DFT results

compound	space group	theory	lowest Γ-point phonon frequency excluding acoustic modes (imaginary reported as negative) [cm^-1]
BaSrSi	F$\bar{4}$3m	PBEsol	97.16
K5AuI4	I4/mmm	PET-MAD-S 1.6+D3(BJ) (machine-learned potential)	16.28